{"compound": "third intermediate in the aqueous cleavage of the Ga-O bond of Ga(OH)2(H2O)-OZn(OH)(H2O)2 (a cluster model of an oxide of In, Ga, Zn or Sn, such as IGZO or ITO) by oxalic acid", "system": "3 further explicit waters, etchant at 1 mol/L, a path on which the metal first binds the new group; at this point: with the bond whole and a new group other than water on the metal", "method": "ωB97M-V/SMD//B3LYP-D4", "Ga-O Wiberg bond order (bond to the leaving group)": 0.31, "intrinsic atomic orbital charge on the central Ga [e]": 1.35, "intrinsic atomic orbital charge on the leaving O [e]": -0.76}
{"compound": "the intermediate in the aqueous cleavage of the Ga-O bond of GaF2(H2O)-OGa(OH)2(H2O) (a cluster model of Ga2O3) by H2O2 (keeping its O-O bond)", "system": "3 further explicit waters, etchant at 1 mol/L, a path on which the metal first binds the new group; at this point: with the bond whole and a new group other than water on the metal", "method": "ωB97M-V/SMD//B3LYP-D4", "Ga-O Wiberg bond order (bond to the leaving group)": 0.41, "intrinsic atomic orbital charge on the central Ga [e]": 1.37, "intrinsic atomic orbital charge on the leaving O [e]": -0.82}
{"compound": "second intermediate in the aqueous cleavage of the Ga-O bond of [Ga(OH)3-OSi(OH)3]⁻ (a cluster model of a silicate of Ga) by HF", "system": "3 further explicit waters, etchant at 1 mol/L, a path on which the metal first binds the new group; at this point: with the bond whole and a new group other than water on the metal", "method": "ωB97M-V/SMD//B3LYP-D4", "Ga-O Wiberg bond order (bond to the leaving group)": 0.23, "intrinsic atomic orbital charge on the central Ga [e]": 1.34, "intrinsic atomic orbital charge on the leaving O [e]": -0.86, "Ga-F Wiberg bond order (new bond)": 0.49}
{"compound": "the first intermediate in the aqueous cleavage of the Ga-O bond of Ga(OH)2(H2O)-OGa(OH)2(H2O) (a cluster model of Ga2O3) by H2O2 (keeping its O-O bond)", "system": "3 further explicit waters, etchant at 1 mol/L, a path on which the metal first binds the new group; at this point: with the bond whole and a new group other than water on the metal", "method": "ωB97M-V/SMD//B3LYP-D4", "Ga-O Wiberg bond order (bond to the leaving group)": 0.54, "intrinsic atomic orbital charge on the central Ga [e]": 1.40, "intrinsic atomic orbital charge on the leaving O [e]": -0.83}
{"compound": "the transition state in the aqueous cleavage of the Ga-O bond of [Ga(OH)3-OSi(OH)3]⁻ (a cluster model of a silicate of Ga) by water", "system": "3 further explicit waters, in pure water, hydrolysis; at this point: Ga-O breaks", "method": "ωB97M-V/SMD//B3LYP-D4", "Ga-O Wiberg bond order (bond to the leaving group)": 0.15, "intrinsic atomic orbital charge on the central Ga [e]": 1.33, "intrinsic atomic orbital charge on the leaving O [e]": -1.03}
{"compound": "first transition state in the aqueous cleavage of the Ga-O bond of Ga(OH)2(H2O)-OSn(OH)3 (a cluster model of an oxide of In, Ga, Zn or Sn, such as IGZO or ITO) by HCl", "system": "3 further explicit waters, etchant at 1 mol/L, its parts already together, a path on which the metal first binds the new group; at this point: Ga-Cl forms and H transfer", "method": "ωB97M-V/SMD//B3LYP-D4", "Ga-O Wiberg bond order (bond to the leaving group)": 0.47, "intrinsic atomic orbital charge on the central Ga [e]": 1.37, "intrinsic atomic orbital charge on the leaving O [e]": -0.84, "Ga-Cl Wiberg bond order (forming bond)": 0.10}
{"compound": "the intermediate in the aqueous cleavage of the Ga-O bond of GaF2(H2O)-OGa(OH)2(H2O) (a cluster model of Ga2O3) by HCl", "system": "3 further explicit waters, etchant at 1 mol/L, its parts already together, a path on which the metal first binds the new group; at this point: with the bond whole and a new group other than water on the metal", "method": "ωB97M-V/SMD//B3LYP-D4", "Ga-O Wiberg bond order (bond to the leaving group)": 0.54, "intrinsic atomic orbital charge on the central Ga [e]": 1.32, "intrinsic atomic orbital charge on the leaving O [e]": -0.84, "Ga-Cl Wiberg bond order (new bond)": 0.89}
{"compound": "the second transition state in the aqueous cleavage of the Ga-O bond of [Ga(OH)3-OSi(OH)3]⁻ (a cluster model of a silicate of Ga) by H2O2 (keeping its O-O bond)", "system": "3 further explicit waters, etchant at 1 mol/L, a path on which the metal first binds the new group; at this point: 2 H transfers", "method": "ωB97M-V/SMD//B3LYP-D4", "Ga-O Wiberg bond order (bond to the leaving group)": 0.38, "intrinsic atomic orbital charge on the central Ga [e]": 1.30, "intrinsic atomic orbital charge on the leaving O [e]": -0.95}
{"compound": "intermediate in the aqueous cleavage of the Ga-O bond of Ga(OH)2(H2O)-OIn(OH)2(H2O) (a cluster model of an oxide of In, Ga, Zn or Sn, such as IGZO or ITO) by HCl", "system": "3 further explicit waters, etchant at 1 mol/L, its parts already together, a path on which the metal first binds the new group; at this point: with the bond whole and a new group other than water on the metal", "method": "ωB97M-V/SMD//B3LYP-D4", "Ga-O Wiberg bond order (bond to the leaving group)": 0.54, "intrinsic atomic orbital charge on the central Ga [e]": 1.23, "intrinsic atomic orbital charge on the leaving O [e]": -0.87, "Ga-Cl Wiberg bond order (new bond)": 0.81}
{"compound": "the second transition state in the aqueous cleavage of the Ga-O bond of Ga(OH)2(H2O)-OZn(OH)(H2O)2 (a cluster model of an oxide of In, Ga, Zn or Sn, such as IGZO or ITO) by HCl", "system": "3 further explicit waters, etchant at 1 mol/L, its parts already together, a path on which the metal first binds the new group; at this point: Ga-O breaks", "method": "ωB97M-V/SMD//B3LYP-D4", "Ga-O Wiberg bond order (bond to the leaving group)": 0.12, "intrinsic atomic orbital charge on the central Ga [e]": 1.17, "intrinsic atomic orbital charge on the leaving O [e]": -1.02}
{"compound": "Ga-O scission intermediate (Ga2O3 model cluster: Ga(OH)2(H2O)-OGa(OH)2(H2O), etchant: HF, solvent: water)", "system": "3 further explicit waters, etchant at 1 mol/L, a path on which the metal first binds the new group; at this point: with the bond whole and a new group other than water on the metal", "method": "ωB97M-V/SMD//B3LYP-D4", "Ga-O Wiberg bond order (bond to the leaving group)": 0.50, "intrinsic atomic orbital charge on the central Ga [e]": 1.43, "intrinsic atomic orbital charge on the leaving O [e]": -0.84, "Ga-F Wiberg bond order (new bond)": 0.57}
{"compound": "second transition state in the aqueous cleavage of the Ga-O bond of Ga(OH)2(H2O)-OZn(OH)(H2O)2 (a cluster model of an oxide of In, Ga, Zn or Sn, such as IGZO or ITO) by H2O2 (keeping its O-O bond)", "system": "3 further explicit waters, etchant at 1 mol/L, a path on which the metal first binds the new group; at this point: Ga-O breaks", "method": "ωB97M-V/SMD//B3LYP-D4", "Ga-O Wiberg bond order (bond to the leaving group)": 0.14, "intrinsic atomic orbital charge on the central Ga [e]": 1.30, "intrinsic atomic orbital charge on the leaving O [e]": -1.11}
{"compound": "second saddle point along the reaction path for Ga–O bond rupture by HF in water-solvated GaF2(H2O)-OGa(OH)2(H2O) (cluster model for Ga2O3)", "system": "3 further explicit waters, etchant at 1 mol/L, a path on which the metal first binds the new group; at this point: Ga-O breaks", "method": "ωB97M-V/SMD//B3LYP-D4", "Ga-O Wiberg bond order (bond to the leaving group)": 0.06, "intrinsic atomic orbital charge on the central Ga [e]": 1.44, "intrinsic atomic orbital charge on the leaving O [e]": -0.85}
{"compound": "first transition state in the aqueous cleavage of the Ga-O bond of Ga(OH)2(H2O)-OZn(OH)(H2O)2 (a cluster model of an oxide of In, Ga, Zn or Sn, such as IGZO or ITO) by HF with H3O⁺", "system": "3 further explicit waters, etchant at 1 mol/L, its parts already together, a path on which the metal first binds the new group; at this point: Ga-F forms", "method": "ωB97M-V/SMD//B3LYP-D4", "Ga-O Wiberg bond order (bond to the leaving group)": 0.55, "intrinsic atomic orbital charge on the central Ga [e]": 1.38, "intrinsic atomic orbital charge on the leaving O [e]": -0.92, "Ga-F Wiberg bond order (forming bond)": 0.07}
{"compound": "second transition state in the aqueous cleavage of the Ga-O bond of Ga(OH)2(H2O)-OSi(OH)3 (a cluster model of a silicate of Ga) by HF with H3O⁺", "system": "3 further explicit waters, etchant at 1 mol/L, its parts already together, a path on which the metal first binds the new group; at this point: H transfer", "method": "ωB97M-V/SMD//B3LYP-D4", "Ga-O Wiberg bond order (bond to the leaving group)": 0.41, "intrinsic atomic orbital charge on the central Ga [e]": 1.40, "intrinsic atomic orbital charge on the leaving O [e]": -0.94}
{"compound": "the first transition state in the aqueous cleavage of the Ga-O bond of Ga(OH)2(H2O)-OZn(OH)(H2O)2 (a cluster model of an oxide of In, Ga, Zn or Sn, such as IGZO or ITO) by H3PO4", "system": "3 further explicit waters, etchant at 1 mol/L, a path on which the metal first binds the new group; at this point: Ga-O forms", "method": "ωB97M-V/SMD//B3LYP-D4", "Ga-O Wiberg bond order (bond to the leaving group)": 0.56, "intrinsic atomic orbital charge on the central Ga [e]": 1.33, "intrinsic atomic orbital charge on the leaving O [e]": -0.96, "Ga-O Wiberg bond order (forming bond)": 0.18}
{"compound": "first transition state in the aqueous cleavage of the Ga-O bond of Ga(OH)2(H2O)-OIn(OH)2(H2O) (a cluster model of an oxide of In, Ga, Zn or Sn, such as IGZO or ITO) by F⁻", "system": "3 further explicit waters, etchant at 1 mol/L, a path on which the metal first binds the new group; at this point: Ga-F forms", "method": "ωB97M-V/SMD//B3LYP-D4", "Ga-O Wiberg bond order (bond to the leaving group)": 0.49, "intrinsic atomic orbital charge on the central Ga [e]": 1.32, "intrinsic atomic orbital charge on the leaving O [e]": -0.86, "Ga-F Wiberg bond order (forming bond)": 0.13}
{"compound": "the first intermediate in the aqueous cleavage of the Ga-O bond of Ga(OH)2(H2O)-OGa(OH)2(H2O) (a cluster model of Ga2O3) by HF2⁻", "system": "3 further explicit waters, etchant at 1 mol/L, a path on which the metal first binds the new group; at this point: with the bond whole and a new group other than water on the metal", "method": "ωB97M-V/SMD//B3LYP-D4", "Ga-O Wiberg bond order (bond to the leaving group)": 0.53, "intrinsic atomic orbital charge on the central Ga [e]": 1.42, "intrinsic atomic orbital charge on the leaving O [e]": -0.85, "Ga-F Wiberg bond order (new bond)": 0.58}
{"compound": "the second transition state in the aqueous cleavage of the Ga-O bond of Ga(OH)2(H2O)-OGa(OH)2(H2O) (a cluster model of Ga2O3) by NH2OH (by its O)", "system": "3 further explicit waters, etchant at 1 mol/L, a path on which the metal first binds the new group; at this point: 2 H transfers", "method": "ωB97M-V/SMD//B3LYP-D4", "Ga-O Wiberg bond order (bond to the leaving group)": 0.64, "intrinsic atomic orbital charge on the central Ga [e]": 1.34, "intrinsic atomic orbital charge on the leaving O [e]": -0.96}
{"compound": "Ga-O scission intermediate (Ga2O3 model cluster: Ga(OH)2(H2O)-OGa(OH)2(H2O), etchant: HCl, solvent: water)", "system": "3 further explicit waters, etchant at 1 mol/L, its parts already together, a path on which the metal first binds the new group; at this point: with the bond whole and a new group other than water on the metal", "method": "ωB97M-V/SMD//B3LYP-D4", "Ga-O Wiberg bond order (bond to the leaving group)": 0.50, "intrinsic atomic orbital charge on the central Ga [e]": 1.24, "intrinsic atomic orbital charge on the leaving O [e]": -0.83, "Ga-Cl Wiberg bond order (new bond)": 0.84}
{"compound": "second transition state in the aqueous cleavage of the Ga-O bond of Ga(OH)2(H2O)-OSn(OH)3 (a cluster model of an oxide of In, Ga, Zn or Sn, such as IGZO or ITO) by HF", "system": "3 further explicit waters, etchant at 1 mol/L, a path on which the metal first binds the new group; at this point: Ga-O breaks", "method": "ωB97M-V/SMD//B3LYP-D4", "Ga-O Wiberg bond order (bond to the leaving group)": 0.12, "intrinsic atomic orbital charge on the central Ga [e]": 1.41, "intrinsic atomic orbital charge on the leaving O [e]": -0.88}
{"compound": "second intermediate in the aqueous cleavage of the Ga-O bond of Ga(OH)2(H2O)-OGa(OH)2(H2O) (a cluster model of Ga2O3) by two HF", "system": "3 further explicit waters, etchant at 1 mol/L, its parts already together, a path on which the metal first binds the new group; at this point: with the bond whole and a new group other than water on the metal", "method": "ωB97M-V/SMD//B3LYP-D4", "Ga-O Wiberg bond order (bond to the leaving group)": 0.40, "intrinsic atomic orbital charge on the central Ga [e]": 1.37, "intrinsic atomic orbital charge on the leaving O [e]": -0.82}
{"compound": "the second transition state in the aqueous cleavage of the Ga-O bond of Ga(OH)2(H2O)-OSn(OH)3 (a cluster model of an oxide of In, Ga, Zn or Sn, such as IGZO or ITO) by F⁻", "system": "3 further explicit waters, etchant at 1 mol/L, a path on which the metal first binds the new group; at this point: Ga-O breaks", "method": "ωB97M-V/SMD//B3LYP-D4", "Ga-O Wiberg bond order (bond to the leaving group)": 0.07, "intrinsic atomic orbital charge on the central Ga [e]": 1.38, "intrinsic atomic orbital charge on the leaving O [e]": -0.92}
{"compound": "first transition state in the aqueous cleavage of the Ga-O bond of Ga(OH)2(H2O)-OGa(OH)2(H2O) (a cluster model of Ga2O3) by acetic acid", "system": "3 further explicit waters, etchant at 1 mol/L, a path on which the metal first binds the new group; at this point: Ga-O forms and H transfer", "method": "ωB97M-V/SMD//B3LYP-D4", "Ga-O Wiberg bond order (bond to the leaving group)": 0.49, "intrinsic atomic orbital charge on the central Ga [e]": 1.37, "intrinsic atomic orbital charge on the leaving O [e]": -0.81, "Ga-O Wiberg bond order (forming bond)": 0.11}